{"compound": "AcN", "space_group": "R3m, no. 160", "method": "r2SCAN+rVV10", "net magnetic moment μ [Bohr magnetons per atom]": 0.00}